Calculated properties

The Zn_Sn–Nb_Sn complex in rutile stannic oxide (q = 0, S = 1/2, approximate Cs symmetry) was studied in PBEsol on HSE06 geometries, where its total niobium spin population equals 0.00 electrons, its total oxygen spin population equals 1.03 electrons, its total tin spin population equals -0.03 electrons and its total zinc spin population equals 0.00 electrons.